Simulation summary

According to DFT-PBE, Y2ScInN4 (space group R3m) has a calculated smallest direct gap of 1.487 eV.
At the r2SCAN+rVV10 level, Ca2SrP2O8 (space group #166) (uniaxially strained by +3.6% along [0001], zero transverse strain) shows an energy relative to the unstrained cell of 9.500 meV/atom and a uniaxial stress, positive in tension of 7.212 GPa.
At the DFT (LDA) level, Pb3Sn5 (space group #21) shows a density of states within about 0.2 eV of the Fermi level of 0.535 states/eV per atom.
According to DFT-PBE, LaNi2BO6 (space group R32) has a lattice constant a of 4.927 Å, a lattice constant c of 14.78 Å, a density of 5.822 g/cm³ and a mean distance to the nearest neighbour of 1.766 Å.
According to rigid-ion Morse (force field), Sr3SnTi2O9 (space group #65) (under biaxial strain of +1.6% in the (001) plane) has an energy relative to the unstrained cell of 5.455 meV/atom and a mean in-plane stress, positive in tension of 4.234 GPa.
At the DFT-PBEsol level, Re3Co5 (space group Pmm2) (+2.4% biaxial strain in the (010) plane) shows a longest distance from Re to its first shell of neighbours of 2.865 Å and a strain normal to the (010) plane of -1.712 %.
At the PET-MAD-S 1.6 (machine-learned potential) level, Li3Ag2F5 (space group Immm) (-1.6% biaxial strain in the (001) plane) shows a volume of 10 Å³/atom.
According to BLYP, HfN (space group P-6m2) has a density of states at the Fermi level of 0.917 states/eV per atom and a mean Fermi velocity of 3.084 10⁵ m/s.